1. K2BiAsSnS6 (space group P3, #143): DFT (LDA) electron band mass 0.65 m_0
2. Cd2SSe (space group P-4m2), neutral Se-on-S antisite, under +1.5% of biaxial strain in the (001) plane, 32-atom cell, from the pure elements: PET-OMat-S (machine-learned potential) E_form 0.05 eV